At the r²SCAN+U level, MgV4O8F4 (P1, No. 1) shows an electron effective mass along a of 1.1 m₀.